Calculations on the reaction of Pt(acac)2 with SiH2Cl2 in the gas phase to give PtH(acac) and SiHCl2OC(CH3)(CHC(CH3)(O)) (acac: acetylacetonate) with ωB97M-V//ωB97X-D3(BJ) (remark: not checked against measurements) yield a ΔH_rxn at 298 K of 79.0 kJ mol⁻¹, a molar Gibbs energy change on reaction at 100 °C and a pressure of 1 bar of 58.5 kJ mol⁻¹, a molar Gibbs energy change on reaction at 200 °C and a pressure of 1 bar of 53.0 kJ mol⁻¹, a molar Gibbs energy change on reaction at 300 °C and a pressure of 1 bar of 47.4 kJ mol⁻¹ and a molar Gibbs energy change on reaction at 400 °C and a pressure of 1 bar of 41.8 kJ mol⁻¹. Calculations on the gas-phase oxidative addition Ru(tmm)(CO)2 + Cl2 → Ru(tmm)Cl2(CO)2 (tmm: trimethylenemethane) with r2SCAN-D4//ωB97X-D3(BJ) (remark: the same calculation in ωB97M-V missed its lab check on transition metals' reaction enthalpies; a species has a lower, rearranged form) yield a ΔH_rxn at 298 K of -189.3 kJ mol⁻¹. Calculations on the gas-phase formation of Ta(NH2NH)(CH3O)4 and CH3OH from Ta(CH3O)5 and N2H4 by protonolysis with ωB97M-V//ωB97X-D3(BJ) (remark: this method missed its lab check on transition metals' reaction enthalpies) yield a ΔH_rxn at 298 K of 32.3 kJ mol⁻¹, a molar Gibbs energy change on reaction at 100 °C and a pressure of 1 bar of 39.7 kJ mol⁻¹, a molar Gibbs energy change on reaction at 200 °C and a pressure of 1 bar of 40.9 kJ mol⁻¹, a molar Gibbs energy change on reaction at 300 °C and a pressure of 1 bar of 41.9 kJ mol⁻¹ and a molar Gibbs energy change on reaction at 400 °C and a pressure of 1 bar of 42.7 kJ mol⁻¹. Calculations on the gas-phase formation of Mo(HCOO)I3 and HI from MoI4 and HCOOH by protonolysis with ωB97M-V//ωB97X-D3(BJ) (remark: this method missed its lab check on transition metals' reaction enthalpies) yield a ΔH_rxn at 298 K of 20.8 kJ mol⁻¹, a molar Gibbs energy change on reaction at 100 °C and a pressure of 1 bar of 23.1 kJ mol⁻¹, a molar Gibbs energy change on reaction at 200 °C and a pressure of 1 bar of 23.2 kJ mol⁻¹, a molar Gibbs energy change on reaction at 300 °C and a pressure of 1 bar of 23.0 kJ mol⁻¹ and a molar Gibbs energy change on reaction at 400 °C and a pressure of 1 bar of 22.6 kJ mol⁻¹. Calculations on the gas-phase insertion MoHCp(CO)3 + SiF2 → Mo(SiHF2)Cp(CO)3 with ωB97M-V//ωB97X-D3(BJ) (remark: this method missed its lab check on transition metals' reaction enthalpies) yield a ΔH_rxn at 298 K of -173.5 kJ mol⁻¹, a molar Gibbs energy change on reaction at 100 °C and a pressure of 1 bar of -104.5 kJ mol⁻¹, a molar Gibbs energy change on reaction at 200 °C and a pressure of 1 bar of -85.5 kJ mol⁻¹, a molar Gibbs energy change on reaction at 300 °C and a pressure of 1 bar of -66.5 kJ mol⁻¹ and a molar Gibbs energy change on reaction at 400 °C and a pressure of 1 bar of -47.6 kJ mol⁻¹. With ωB97M-V//ωB97X-D3(BJ), we obtain for the abstraction reaction SiH(CH3)3 + Br → SiH(CH2)(CH3)2 + HBr in the gas phase a ΔH_rxn at 298 K of 65.9 kJ mol⁻¹, a molar Gibbs energy change on reaction at 100 °C and a pressure of 1 bar of 50.4 kJ mol⁻¹, a molar Gibbs energy change on reaction at 200 °C and a pressure of 1 bar of 46.3 kJ mol⁻¹, a molar Gibbs energy change on reaction at 300 °C and a pressure of 1 bar of 42.1 kJ mol⁻¹ and a molar Gibbs energy change on reaction at 400 °C and a pressure of 1 bar of 37.9 kJ mol⁻¹. With PW6B95-D3(BJ)//ωB97X-D3(BJ), we obtain for the gas-phase abstraction reaction of RuCl4 with CH3 to give RuCl3 and CH3Cl (remark: the same calculation in ωB97M-V missed its lab check on transition metals' reaction enthalpies; a ground state's spin is unsure) a ΔH_rxn at 298 K of -109.5 kJ mol⁻¹. Calculations on gas-phase ligand exchange between CoCl2 and SiH(CH3)3 to form CoHCl and SiCl(CH3)3 with r2SCAN-D4//ωB97X-D3(BJ) (remark: not checked against measurements) yield a ΔH_rxn at 298 K of 51.2 kJ mol⁻¹. Calculations on the gas-phase reaction MoH2Cp2 + SiH(OSiH3)3 → MoH(Si(OSiH3)3)Cp2 + H2 (second reactant: a molecular model of a hydride; surface modeled: silica) with PW6B95-D3(BJ)//ωB97X-D3(BJ) (remark: not checked against measurements) yield a ΔH_rxn at 298 K of -58.9 kJ mol⁻¹. Calculations on the gas-phase insertion MoBr4 + SiH2 → Mo(SiH2Br)Br3 with r2SCAN-D4//ωB97X-D3(BJ) (remark: the same calculation in ωB97M-V missed its lab check on transition metals' reaction enthalpies) yield a ΔH_rxn at 298 K of -240.7 kJ mol⁻¹. With PBE0-D3(BJ)//ωB97X-D3(BJ), we obtain for the gas-phase abstraction reaction of MoCl4 with GeH3 to give MoCl3 and GeH3Cl (remark: the same calculation in ωB97M-V missed its lab check on transition metals' reaction enthalpies) a ΔH_rxn at 298 K of -70.6 kJ mol⁻¹. With r2SCAN-D4//ωB97X-D3(BJ), we obtain for the gas-phase silylation Ru(C2H5)Cp(CO)2 + SiH2Cl2 → Ru(SiHCl2)Cp(CO)2 + C2H6 (remark: not checked against measurements) a ΔH_rxn at 298 K of -150.2 kJ mol⁻¹. With r2SCAN-D4//ωB97X-D3(BJ), we obtain for the gas-phase protolysis RuH2(PF3)4 + HCl → RuHCl(PF3)4 + H2 (remark: the same calculation in ωB97M-V missed its lab check on transition metals' reaction enthalpies) a ΔH_rxn at 298 K of -18.3 kJ mol⁻¹. With ωB97M-V//ωB97X-D3(BJ), we obtain for the gas-phase addition Mo((CH3)3CN)2(N(CH3)2)2 + BH3 → MoH(BH2NC(CH3)3)((CH3)3CN)(N(CH3)2)2 (remark: not checked against measurements; a species has a lower, rearranged form) a ΔH_rxn at 298 K of -96.1 kJ mol⁻¹, a molar Gibbs energy change on reaction at 100 °C and a pressure of 1 bar of -29.4 kJ mol⁻¹, a molar Gibbs energy change on reaction at 200 °C and a pressure of 1 bar of -12.1 kJ mol⁻¹, a molar Gibbs energy change on reaction at 300 °C and a pressure of 1 bar of 4.9 kJ mol⁻¹ and a molar Gibbs energy change on reaction at 400 °C and a pressure of 1 bar of 21.7 kJ mol⁻¹. Calculations on the oxidative addition PtCl2(CO)2(g) + PH3(g) → PtH(PH2)Cl2(CO)2(g) with PW6B95-D3(BJ)//ωB97X-D3(BJ) (remark: the same calculation in ωB97M-V missed its lab check on transition metals' reaction enthalpies) yield a ΔH_rxn at 298 K of 82.4 kJ mol⁻¹. With PW6B95-D3(BJ)//ωB97X-D3(BJ), we obtain for gas-phase ligand exchange between RhF6 and Ga(CH3)3 to form Rh(CH3)F5 and Ga(CH3)2F (remark: not checked against measurements; a species has a lower, rearranged form; a species is a high-lying quartet, not what would really form) a ΔH_rxn at 298 K of -211.2 kJ mol⁻¹. With PBE0-D3(BJ)//ωB97X-D3(BJ), we obtain for the reaction SiH2I2(g) + Si2Cl6(g) → SiH2ISiCl3(g) + SiCl3I(g) (remark: not checked against measurements) a ΔH_rxn at 298 K of 3.2 kJ mol⁻¹. Calculations on the gas-phase protolysis Ti(N(CH3)2)3Cp + HCOOH → Ti(N(CH3)2)3(HCOO) + CpH with ωB97M-V//ωB97X-D3(BJ) (remark: this method missed its lab check on transition metals' reaction enthalpies) yield a ΔH_rxn at 298 K of -27.0 kJ mol⁻¹, a molar Gibbs energy change on reaction at 100 °C and a pressure of 1 bar of -34.0 kJ mol⁻¹, a molar Gibbs energy change on reaction at 200 °C and a pressure of 1 bar of -35.5 kJ mol⁻¹, a molar Gibbs energy change on reaction at 300 °C and a pressure of 1 bar of -36.8 kJ mol⁻¹ and a molar Gibbs energy change on reaction at 400 °C and a pressure of 1 bar of -38.0 kJ mol⁻¹. Calculations on the gas-phase protolysis SiH(N(CH3)2)3 + CH3OH → Si(N(CH3)2)3(OCH3) + H2 with ωB97M-V//ωB97X-D3(BJ) yield a ΔH_rxn at 298 K of -114.6 kJ mol⁻¹, a molar Gibbs energy change on reaction at 100 °C and a pressure of 1 bar of -96.2 kJ mol⁻¹, a molar Gibbs energy change on reaction at 200 °C and a pressure of 1 bar of -91.5 kJ mol⁻¹, a molar Gibbs energy change on reaction at 300 °C and a pressure of 1 bar of -87.1 kJ mol⁻¹ and a molar Gibbs energy change on reaction at 400 °C and a pressure of 1 bar of -82.9 kJ mol⁻¹. Calculations on gas-phase ligand exchange between MoH2Cl2 and AlH3 to form MoH3Cl and AlH2Cl with PBE0-D3(BJ)//ωB97X-D3(BJ) (remark: not checked against measurements) yield a ΔH_rxn at 298 K of -10.6 kJ mol⁻¹. With ωB97M-V//ωB97X-D3(BJ), we obtain for the gas-phase protolysis In(CH3O)2F + CH3OH → In(CH3O)3 + HF a ΔH_rxn at 298 K of 37.5 kJ mol⁻¹, a molar Gibbs energy change on reaction at 100 °C and a pressure of 1 bar of 46.0 kJ mol⁻¹, a molar Gibbs energy change on reaction at 200 °C and a pressure of 1 bar of 48.8 kJ mol⁻¹, a molar Gibbs energy change on reaction at 300 °C and a pressure of 1 bar of 51.5 kJ mol⁻¹ and a molar Gibbs energy change on reaction at 400 °C and a pressure of 1 bar of 54.3 kJ mol⁻¹. Calculations on WOF4 + SiH3N(CH3)2 → WO(N(CH3)2)F3 + SiH3F (ligand exchange, gas phase) with PW6B95-D3(BJ)//ωB97X-D3(BJ) (remark: not checked against measurements) yield a ΔH_rxn at 298 K of -58.2 kJ mol⁻¹. With ωB97M-V//ωB97X-D3(BJ), we obtain for the gas-phase ligand exchange Ta(N(CH3)2)5 + SiH2Cl2 → Ta(N(CH3)2)4Cl + SiH2ClN(CH3)2 (remark: not checked against measurements) a ΔH_rxn at 298 K of -73.9 kJ mol⁻¹, a molar Gibbs energy change on reaction at 100 °C and a pressure of 1 bar of -89.4 kJ mol⁻¹, a molar Gibbs energy change on reaction at 200 °C and a pressure of 1 bar of -92.2 kJ mol⁻¹, a molar Gibbs energy change on reaction at 300 °C and a pressure of 1 bar of -94.8 kJ mol⁻¹ and a molar Gibbs energy change on reaction at 400 °C and a pressure of 1 bar of -97.2 kJ mol⁻¹. Calculations on the gas-phase protolysis SiF(NH2)3 + NH3 → Si(NH2)4 + HF with PBE0-D3(BJ)//ωB97X-D3(BJ) yield a ΔH_rxn at 298 K of 89.2 kJ mol⁻¹. With PW6B95-D3(BJ)//ωB97X-D3(BJ), we obtain for the gas-phase oxidative addition Rh(CH2CHCH2)(CO) + HF → RhH(CH2CHCH2)F(CO) (remark: the same calculation in ωB97M-V missed its lab check on transition metals' reaction enthalpies) a ΔH_rxn at 298 K of -6.1 kJ mol⁻¹. With ωB97M-V//ωB97X-D3(BJ), we obtain for the gas-phase formation of Al(CH3CH2O)(CH3)Cl and CH4 from Al(CH3)2Cl and CH3CH2OH by protonolysis a ΔH_rxn at 298 K of -140.1 kJ mol⁻¹, a molar Gibbs energy change on reaction at 100 °C and a pressure of 1 bar of -128.5 kJ mol⁻¹, a molar Gibbs energy change on reaction at 200 °C and a pressure of 1 bar of -124.8 kJ mol⁻¹, a molar Gibbs energy change on reaction at 300 °C and a pressure of 1 bar of -120.9 kJ mol⁻¹ and a molar Gibbs energy change on reaction at 400 °C and a pressure of 1 bar of -116.8 kJ mol⁻¹. Calculations on the gas-phase oxidative addition WCp2 + HI → WHCp2I with PW6B95-D3(BJ)//ωB97X-D3(BJ) (remark: the same calculation in ωB97M-V missed its lab check on transition metals' reaction enthalpies; strong spin-orbit coupling is left out) yield a ΔH_rxn at 298 K of -251.6 kJ mol⁻¹. With ωB97M-V//ωB97X-D3(BJ), we obtain for gas-phase ligand exchange between GeCl4 and In(CH3)3 to form GeCl3CH3 and In(CH3)2Cl (remark: not checked against measurements) a ΔH_rxn at 298 K of -112.3 kJ mol⁻¹, a molar Gibbs energy change on reaction at 100 °C and a pressure of 1 bar of -113.8 kJ mol⁻¹, a molar Gibbs energy change on reaction at 200 °C and a pressure of 1 bar of -114.4 kJ mol⁻¹, a molar Gibbs energy change on reaction at 300 °C and a pressure of 1 bar of -115.0 kJ mol⁻¹ and a molar Gibbs energy change on reaction at 400 °C and a pressure of 1 bar of -115.7 kJ mol⁻¹. With r2SCAN-D4//ωB97X-D3(BJ), we obtain for the gas-phase formation of ScF3 and HBr from ScBrF2 and HF by protonolysis (remark: the same calculation in ωB97M-V missed its lab check on transition metals' reaction enthalpies) a ΔH_rxn at 298 K of -15.8 kJ mol⁻¹. Calculations on the gas-phase protolysis SiHBr3 + H2 → SiH2Br2 + HBr with CCSD(T)//ωB97X-D3(BJ) yield a ΔH_rxn at 298 K of 72.5 kJ mol⁻¹. Calculations on the gas-phase formation of WH4Cl and HCl from WH3Cl2 and H2 by protonolysis with CCSD(T)//ωB97X-D3(BJ) (remark: the same calculation in ωB97M-V missed its lab check on transition metals' reaction enthalpies; strong spin-orbit coupling is left out) yield a ΔH_rxn at 298 K of 142.0 kJ mol⁻¹. With r2SCAN-D4//ωB97X-D3(BJ), we obtain for the insertion Ta(CH3)3Cl2(g) + GeH2(g) → Ta(GeH2Cl)(CH3)3Cl(g) (remark: the same calculation in ωB97M-V missed its lab check on transition metals' reaction enthalpies; the bond is only partly broken in the product) a ΔH_rxn at 298 K of -108.2 kJ mol⁻¹.